DFT results

Within HSE06, MgTa2S6 in C2/m is found to have a computed direct band gap of 2.361 eV.
Within GGA-PBEsol, Zn5STe4 in R3m is found to have a lowest optical phonon frequency at Γ (imaginary shown as negative) of 30.60 cm⁻¹.